{"formula": "CoMnTiGe", "sg": "F-43m, No. 216", "case": "(110) face, 4.1 Å thick film", "xc": "PBEsol", "net magnetization [μB per atom]": 0.43}